DFT results

1. LiSnP (R3m): r2SCAN ΔE_f -0.4 eV/atom
2. PrBO3 (Pnma), temperature: 300: r2SCAN LTC in the direction of easiest heat flow at 300 K from the phonon Boltzmann equation at the r2SCAN level 4.50 W/m-K, average lattice thermal conductivity κ_L at 300 K without isotope scattering (Boltzmann transport equation, r2SCAN) 4.72 W/m-K, relative weight of four-phonon processes in the scattering of heat-conducting phonons at 300 K (r2SCAN Boltzmann transport) 6 %, phonon mean free path at 50% cumulative lattice thermal conductivity at 300 K (BTE, r2SCAN) 21.1 nm
3. tetragonal Br₄Cs₂S (P4/mmm, no. 123), gap: HSE06, wavelength: 589, thickness: 500: HSE06 (with r2SCAN's spin-orbit coupling added) calculated band gap with SOC 2.79 eV, calculated E_g^dir − E_g (with SOC) 0.02 eV
4. monoclinic GeO₄Pt (P2/m, no. 10): r2SCAN density 9.08 g/cc, formation energy ΔE_cp relative to the most competing phases 41 meV atom⁻¹, cohesive energy 4.67 eV/atom
5. KBrF2 (R-3m): HSE06 calculated energy gap 4.4 eV
6. orthorhombic AsCuNa₂ (Cmcm, no. 63): an independent-particle absorption spectrum (r2SCAN, shifted to HSE06's gap) independent-particle electronic dielectric constant 8.87, independent-particle birefringence Δn in the long-wavelength limit 0.832, static refractive index in the independent-particle approximation 2.98, polarization-dependent absorption edge shift 0.51 eV, calculated absorption onset relative to the band gap 0.34 eV
7. cubic Cu₂LaO₆Sr (Fm-3m, no. 225): r2SCAN mean atomic volume 11 Å3/atom
8. BaMg2F6 (Fm-3m): HSE06 calculated energy gap 9.7 eV
9. rhombohedral Cu₃LiS₂ (R3m, no. 160): HSE06 ΔE_f -0.6 eV/atom
10. Sr2Pd2GeP (P-6m2): r2SCAN+rVV10, from the optical spectrum Drude plasma energy ħω_p 5.18 eV
11. tetragonal Cs₂I₄Sr (I4/mmm, no. 139): r2SCAN optical dielectric constant 3.47
12. hexagonal TeY (P6₃/mmc, no. 194): r2SCAN resistivity ρ at 300 K 45 μΩ·cm